Within HISS, WMo3S2Se6 [Pmm2] is found to have a calculated largest gap near EF of 1.312 eV and a calculated gap between the highest occupied and lowest unoccupied levels of 1.312 eV.
Within DFT-PBEsol, a substitutional P impurity at the Se site (P_Se) in Zn₂CdMgSe₄ [I-42m] (on 1 of 16 sublattice sites) is found to have a calculated largest gap near EF of 1.139 eV and a calculated gap between the highest occupied and lowest unoccupied levels of 0.000 eV.
Within DD-r²SCANH, a substitutional S impurity at the Se site (S_Se) in SeO₂ [P2₁2₁2₁] (on 1 of 8 sublattice sites) is found to have a calculated largest gap near EF of 5.676 eV and a calculated gap between the highest occupied and lowest unoccupied levels of 5.676 eV.
A neutral Al antisite on the In site (Al_In) in Al₃InPAs₃ [P3m1] (32-atom simulation cell) was studied in DD-RSH-CAM, where its calculated largest gap near EF equals 2.008 eV and its calculated gap between the highest occupied and lowest unoccupied levels equals 2.008 eV.